{"compound": "L12 Ni3In", "method": "r2SCAN-L", "magnetic moment [Bohr magnetons per atom]": 0.20}
{"compound": "Pb2HgSe2Te", "space_group": "P-3m1", "method": "rSCAN", "V/N [Å3/atom]": 29.0}
{"compound": "GaO", "space_group": "P6_3mc", "method": "PBEsol+D3", "calculated electronic band gap [eV]": 0.00}
{"compound": "GaSbSeTe2", "space_group": "C2/m", "system": "on the lattice of ScSbSeTe2", "method": "r2SCAN+D3(BJ)", "remark": "without LO-TO splitting", "highest-frequency Γ mode without LO–TO splitting [cm⁻¹]": 193}
{"compound": "Hf2ZrTaN4", "space_group": "Pmm2", "method": "BLYP", "density of states within about 0.2 eV of the Fermi energy [states/eV per atom]": 0.364}
{"compound": "VReS3Te", "space_group": "P3m1", "method": "rVV10", "lowest ω_opt(Γ) (< 0 if imaginary) [cm⁻¹]": 33.25}
{"compound": "ordered Ge0.625Si0.375", "space_group": "R3m", "system": "+2.4% uniaxial strain along [11-20]", "method": "HSE06 hybrid DFT", "a-axis lattice constant [Å]": 3.956, "lattice constant c [Å]": 38.56, "density [g/cc]": 4.205, "mean nearest-neighbor separation [Å]": 2.406, "minimum first-shell distance around Si [Å]": 2.401, "maximum distance from Si to its first-shell neighbors [Å]": 2.437}
{"compound": "ScFe", "space_group": "Pm-3m", "method": "PBEsol+DMFT", "calculated electronic band gap [eV]": 0.00}
{"compound": "Sn4PbGeS2Te4", "space_group": "Cm", "method": "DFT (PBEsol)", "V/N [Å3/atom]": 28.3}
{"compound": "RbCdP", "space_group": "P-6m2", "method": "WC", "ΔH_f [eV atom⁻¹]": -0.33}
{"compound": "HfTiCSb", "space_group": "P-6m2", "system": "on the lattice of HfZrCSb", "method": "r2SCAN+D3(BJ)-ATM+SOC", "density of states within about 0.2 eV of the Fermi energy [states/eV per atom]": 0.605}
{"compound": "MgCa2F6", "space_group": "P-31m", "system": "-1.5% uniaxial strain along [0001]", "method": "HLE17", "calculated electronic band gap [eV]": 8.86}